HSE06 run on ferroelectric orthorhombic HfO2, (La_{Hf}–H_{i}) defect complex, charge +1, spin 1/2, about C1 symmetry, nucleus: O with 1 O at 2.07 Å and 4 Hf at 2.21 to 2.29 Å, 2.07 Å from the atom with the most spin (remark: a lower, rearranged state exists; the electron may be partly the host's own) finished: principal ¹⁷O hyperfine value (smallest in size) = -4.83 MHz, principal ¹⁷O hyperfine value (middle in size) = -5.31 MHz, principal ¹⁷O hyperfine value (largest in size) = -202 MHz, core-polarization part of the isotropic ¹⁷O hyperfine coupling = 56.0 MHz
HSE06 run on alpha-Al2O3, (Cl_{O}–Ge_{Al}) defect complex, charge +1, spin 1/2, about C1 symmetry, nucleus: O with 3 Al at 1.86 to 1.97 Å and 1 Ge at 2.21 Å, 2.21 Å from the atom with the most spin (remark: this charge is never the stable one) finished: principal ¹⁷O hyperfine value (smallest in size) = -24.9 MHz, principal ¹⁷O hyperfine value (middle in size) = -25.1 MHz, principal ¹⁷O hyperfine value (largest in size) = -50.3 MHz, core-polarization part of the isotropic ¹⁷O hyperfine coupling = 6.42 MHz
HSE06 run on beta-Ga2O3 [C2/m], Al on Ga's site next to Be on Ga's site, charge +1, spin 1, on the Ga site with 4 O at a mean 1.84 Å and the Ga site with 6 O at a mean 2.00 Å, about C1 symmetry, nucleus: O with 1 Be at 1.73 Å and 2 Ga at 1.93 to 2.13 Å, 2.67 Å from the atom with the most spin finished: principal ¹⁷O hyperfine value (smallest in size) = 24.7 MHz, principal ¹⁷O hyperfine value (middle in size) = 24.8 MHz, principal ¹⁷O hyperfine value (largest in size) = -149 MHz, core-polarization part of the isotropic ¹⁷O hyperfine coupling = 49.9 MHz